{"formula": "1T-niobium disulphide", "sg": "P-3m1, No. 164", "case": "Se_S center, 12.5% Se doping", "xc": "r2SCAN+D3(BJ)", "lattice constant a [Å]": 3.383, "lattice constant c [Å]": 5.944, "mean distance from the doped site to its 3 nearest neighbours [Å]": 2.600, "change in volume per atom [%]": 2.001}
{"formula": "chalcopyrite cadmium germanium phosphide", "sg": "I-42d, No. 122", "case": "vanadium atom occupying a Ge lattice site, 1/8 substitution", "xc": "HSE06", "lattice constant a [Å]": 5.752, "lattice constant c [Å]": 10.87, "mean distance from the doped site to its 4 nearest neighbours [Å]": 2.309, "change in volume per atom [%]": -0.071}
{"formula": "Si2CN4", "sg": "Pc", "case": "V substituting for Si, 1 in 8", "xc": "HSE06", "lattice constant a [Å]": 7.346, "lattice constant b [Å]": 5.510, "lattice constant c [Å]": 4.897, "mean distance from the doped site to its 4 nearest neighbours [Å]": 1.846, "change in volume per atom [%]": 1.388}
{"formula": "ZnIn2VO6", "sg": "P1, No. 1", "case": "F_O center (site 3 of 6), 1/18 substitution", "xc": "HSE06", "remark": "doubtful: the cells may differ in a second way, such as a distortion that only some of them made, so their differences needn't come from the stated change", "lattice constant a [Å]": 5.408, "lattice constant b [Å]": 5.222, "lattice constant c [Å]": 5.785, "mean distance from the doped site to its 4 nearest neighbours [Å]": 2.318}